Calculated properties

With a learned potential, harmonic, on a structure that the potential relaxed and DFT didn't, we obtain for BeB2C2 (Cc) a lowest optical phonon at Γ (negative if imaginary) by a learned potential of 357 cm⁻¹, a highest phonon at Γ without the LO shift by a learned potential of 1259 cm⁻¹, a lowest phonon among the waves that double the cell (negative if imaginary) by a learned potential of 158 cm⁻¹, a most imaginary phonon (negative, or 0 if there is none) by a learned potential of 0 cm⁻¹, a top of the phonon spectrum by a learned potential of 1363 cm⁻¹ and a mean phonon frequency by a learned potential of 734 cm⁻¹.
With PBE, we obtain for Sn4SrCs2 (Cmcm) an energy of formation of -0.3 eV per atom.
Calculations on In4PbTe3 (I4/mcm) with PBE yield a density of 6.81 g/cm³, an energy above competing phases of 34 meV/atom, a cohesive energy of 2.67 eV/atom and a states at Fermi level of 0.058 per eV per atom.
Calculations on NbNi3Li4O8 (R-3m) with r2SCAN yield a density of 4.91 g/cm³, an energy above competing phases of 52 meV/atom, a cohesive energy of 5.03 eV/atom and a states at Fermi level of 0.23 per eV per atom.